First-principles data

With the Bethe-Salpeter equation (on r²SCAN's bands), we obtain for K2LiAlH6 (Fm-3m) a binding energy of the lowest singlet exciton by the Bethe-Salpeter equation of 0.578 eV, a separation of the lowest singlet from the first that isn't dark of 578 meV and a height of the lowest singlet exciton above the lowest triplet of 220.3 meV.

With r2SCAN meta-GGA, we obtain for LuSn4 (R-3m) a volume of 31.8 Å³/atom.

With r2SCAN meta-GGA, we obtain for AgGa2AsS2 (P-4m2, tetragonal) a net moment of 0.00 μB/atom.

With r2SCAN meta-GGA, we obtain for RbZn2Sb2 (I4/mmm, tetragonal) a shear modulus of 14 GPa and a Young's modulus of 37 GPa.

With r2SCAN meta-GGA, we obtain for Gd3Si2B2 (Immm) a shear modulus of 83 GPa and a Young's modulus of 197 GPa.

With HSE06 hybrid DFT, we obtain for Li2MoSiN4 (I-4, tetragonal) a theoretical least direct gap of 3.24 eV and a theoretical band gap with spin-orbit coupling of 3.11 eV.

With r²SCAN+rVV10, we obtain for ordered Hg0.75Cd0.25Br2 (R-3m, rhombohedral) a volume of 29.9 Å³/atom.

With r²SCAN+U, with HSE06's ε∞, we obtain for CaCo3Ti4O12 (R3) a highest vibration at Γ, with the longitudinal shift of 802 cm⁻¹ and a largest principal refractive index of 2.37.

Calculations on the (010) surface of BeAl2Ta2O9 (Cc) with r2SCAN meta-GGA yield a surface energy of 1.71 J/m2.

As measured, GaS (P63/mmc) has a bulk modulus of 37 GPa. Calculations on GaS (P2/m, monoclinic) with r2SCAN meta-GGA yield a bulk modulus of 34 GPa.

Calculations on Ba3Al6Ge2O16 (P1, triclinic) with HSE06 hybrid DFT yield a theoretical least direct gap of 5.58 eV and a theoretical band gap with spin-orbit coupling of 5.45 eV.

With r2SCAN meta-GGA, we obtain for MgSi2C2 (R-3m, rhombohedral) (temperature: 300) a lattice thermal conductivity along c at 300 K by the Boltzmann equation in r2SCAN of 35.67 W/(m K).

With r²SCAN, from the optical spectrum, we obtain for Ba2Pd (P-3m1, trigonal) a plasma energy of the free electrons of 2.38 eV.

With r²SCAN+rVV10, we obtain for ZnCo2Se4 (Fd-3m) (temperature: 300) a lattice thermal conductivity along c at 300 K by the Boltzmann equation in r2SCAN of 15.23 W/(m K).

Calculations on HoNbB4 (P6/mmm) with GGA-PBEsol yield a phonon-limited resistivity at 300 K along the best direction of 6.34 μΩ cm, a ratio of the highest to the lowest resistivity by direction of 2.11, a phonon-limited resistivity at 77 K by Ziman's formula of 0.50 μΩ cm, a rise of the phonon-limited resistivity with temperature at 300 K of 0.512 % per K, a Drude lifetime of the electrons at 300 K of 31.9 fs and a plasma energy in PBEsol of 4.46 eV.

Calculations on Sc7O2N5 (P-1, triclinic) with r2SCAN meta-GGA yield a volume of 11.2 Å³/atom.

Calculations on Sc3Os3Ge2B(10-11) surface (P-6, hexagonal) with r2SCAN meta-GGA yield a surface energy of 2.03 J/m2.

Calculations on NiSnSe (P213, cubic) with r²SCAN+rVV10 yield a bulk modulus of 103 GPa.

With Meep, on r²SCAN with the gap of HSE06, we obtain for ordered SrMg2In0.75Ga0.75Al0.5N4 (Pm, monoclinic) (gap: HSE06, wavelength: 193, period: 100, width: 28, height: 150) a wire-grid extinction ratio at 193 nm of 46.8 dB and a wire-grid transmittance at 193 nm of 33 %.

With r2SCAN meta-GGA, we obtain for the (112) surface of Ce3MnC3 (Cmcm) a surface energy of 1.24 J/m2.

With r²SCAN+rVV10, we obtain for BiSbAsTe3SI (R3m, rhombohedral) a theoretical band gap of 0.72 eV.

With linear response in r²SCAN, we obtain for Y2NbC2 (P-3m1, trigonal) (spin-orbit: if heavy) an electron-phonon coupling λ of 0.39.

Calculations on LaHfSi4C2N5 (Cmc21) with r2SCAN meta-GGA yield a volume of 11.6 Å³/atom.

With anisotropic Eliashberg theory in PBEsol, we obtain for HfZr2TiPt4 (P1) a superconducting temperature by anisotropic Eliashberg theory of 0.0 K.

Calculations on La5Ni2Al3 (Cmcm, orthorhombic) with r²SCAN with the coupling to phonons yield a Sommerfeld coefficient γ in r2SCAN of 41.26 mJ/(mol K²).

Calculations on Se2S (C2, monoclinic) (wavelength: 405, thickness: 500, diameter: 20, bias: 1.2, gap: HSE06, bands: semilocal) with HSE06, with r²SCAN's spin-orbit correction yield a theoretical band gap in the photodiode of 2.03 eV.

Calculations on Sr2CaHf2Ta2O12 (P1, triclinic) (temperature: 300) with Boltzmann equation in the hybrid HSE06 yield a mean lattice thermal conductivity at 300 K by the Boltzmann equation in HSE06 of 2.47 W/(m K), a lattice thermal conductivity in its worst direction at 300 K by the Boltzmann equation in HSE06 of 2.11 W/(m K), a ratio of the best direction's lattice thermal conductivity to the worst's at 300 K by the Boltzmann equation in HSE06 of 1.30, a mean width of the phonons, as a share of their frequency, in HSE06 at 300 K of 3.4 % and a share of the lattice thermal conductivity that is tunnelling between modes at 300 K by the Boltzmann equation in HSE06 of 28.04 %.

Calculations on Ca2YCu3O6 (C2/m, monoclinic) with r2SCAN meta-GGA yield a theoretical band gap of 0.00 eV.

With r2SCAN meta-GGA, we obtain for Tm3O4F (C2/c) an energy of formation of -4.08 eV/atom.

Calculations on Lu2Sc2C3 (I213, cubic) (temperature: 600, bands: hse06, carriers: holes, doping: 19) with AMSET without the carriers' screening of phonons (r²SCAN's bands fitted to HSE06's, with spin-orbit coupling) yield a Seebeck coefficient with 10¹⁹ holes per cm³ at 600 K by AMSET of 305 μV/K, a peak power factor with holes at 600 K by AMSET of 26.3 μW/(cm K²), a peak power factor with holes at 600 K by AMSET along the best axis of 26.3 μW/(cm K²), a ratio of the best axis's peak power factor with holes at 600 K by AMSET to the worst axis's at that doping of 1.0 and a peak figure of merit with holes at 600 K for an assumed lattice of 0.75.

With HSE06 hybrid DFT, we obtain for MgZr4N6 (C2, monoclinic) an energy of formation of -1.54 eV/atom.

Calculations on ordered Sr0.5Ca0.5BrF (P4mm, tetragonal) with HSE06 hybrid DFT yield a theoretical band gap of 6.39 eV.